crystal	space group	system	method	calculated bandgap energy [eV]	experimental value
Ti2Ni3Al	P4/mmm	on the lattice of Ti2Ru3Al	PBEsol	0.00	-
Mg₄S₂SeTe	No. 38	-	r2SCAN+SOC	2.14	-
HP-bismuth trioxide	-	-	evGW@r2SCAN	2.57	Bi2O3 (phase not stated): band gap 2.8 eV (n-type)
HfS2	R-3m	-	HSE06+D3	1.86	HfS2 (C6): band gap 1.96 eV (indirect)